| Compound | Space group | Case | Method | Remark | Result |
|---|---|---|---|---|---|
| CoIr2(100) surface | C2/m | film thickness 14.0 Å | PBEsol | - | magnetic moment 0.59 μB/atom |
| Si4C3Sn | R3m | - | SOGGA | - | density of states within about 0.2 eV of the Fermi level 0.124 states/eV per atom |
| InPd2Zr | - | thin film exposing the (110) face, ca. 7 Å thick, outermost indium exchanged for aluminum | HSE06 | - | work function 4.24 eV |
| Al2Ga6PNAs6 | Amm2 | - | PBEsol | - | formation energy -0.35 eV/atom |
| VPbO3Cl(001) surface | Pnma | film thickness 10.7 Å | LDA | - | ionization potential 7.59 eV |
| Mo2FeCsO8 | P-3 | neutral point defect V_O (4-fold site), cell size N_atoms = 36 | AM05 | not the ground state; doubtful | calculated widest gap near the Fermi level 0.721 eV |
| HgZnCd4S4Se2 | Cm | - | PBEsol | - | volume 25.0 Å³/atom |
| GaZnScCa(110) surface | F-43m | film thickness 4.9 Å | r²SCAN | - | density of states within about 0.2 eV of the Fermi level 0.658 states/eV per atom |
| Cu2SiO3 | Cmc21 | Al substituting for Si, 1 in 6 | PBEsol | doubtful | net spin moment of the cell 0.493 μB; largest spin moment on one atom 0.049 μB |
| Sn4TaS5Se5 | Cm | 2D form, 2 ML | LDA | - | calculated band gap 0.00 eV |
| CuFr2F5 | P4/mmm | neutral point defect V_Fr, 32-site supercell, all Δμ = 0 relative to the elemental phases | r²SCAN | - | formation energy 6.21 eV |
| BiBa5As2 | I4/mcm | neutral point defect V_Ba (4-fold site), cell size N_atoms = 32 | r²SCAN | - | density of states within about 0.4 eV of the Fermi level 0.354 states/eV per atom |
| Ga4Ni3MnY2 | P-4m2 | neutral point defect V_Ga (site 2 of 3), 30-site supercell, all Δμ = 0 relative to the elemental phases | r²SCAN+rVV10 | doubtful: it includes the strain energy of another functional's geometry | formation energy 2.03 eV |
| Cu3AgNi | R3m | - | PBEsol+DMFT | - | largest lasting moment of a d shell in the paramagnet 0.312 μB; largest instantaneous moment of a d shell 1.008 μB; mass enhancement of the quasiparticles 1.765 |
| ordered Mg0.25Hg0.25Zn0.5S(11-20) surface | R3m | film thickness 9.8 Å | rMS-RPBEl | doubtful: it includes the strain energy of another functional's geometry | surface energy 0.21 J/m2 |
| MoNi5 | P-62m | (10-10) surface, 3.8 Å film | r²SCAN | - | mean distance to the nearest neighbour 2.462 Å; distance between the film's outermost nuclei 2.531 Å; shortest distance between two atoms 2.453 Å |